DFT results

At the LDA level, ordered SnS0.5Se1.5 (P3m1) shows a calculated maximum bandgap in the neighbourhood of the Fermi energy of 0.365 eV and a calculated highest occupied to lowest unoccupied eigenvalue gap of 0.365 eV.

At the PBE0@PBE level, Ge5Si7 (P3m1) shows a calculated maximum bandgap in the neighbourhood of the Fermi energy of 1.612 eV and a calculated highest occupied to lowest unoccupied eigenvalue gap of 1.612 eV.

At the HSE level, zincblende indium mononitride shows a calculated maximum bandgap in the neighbourhood of the Fermi energy of 0.488 eV and a calculated highest occupied to lowest unoccupied eigenvalue gap of 0.488 eV. Experiment gives it a band gap of 0.61 eV (zincblende, direct).

According to PBE+D3(BJ), a Bi(S) center in ordered BeSe0.75S0.25 (P-43m) (on 1 of 4 sublattice sites) has a calculated maximum bandgap in the neighbourhood of the Fermi energy of 1.985 eV and a calculated highest occupied to lowest unoccupied eigenvalue gap of 0.000 eV.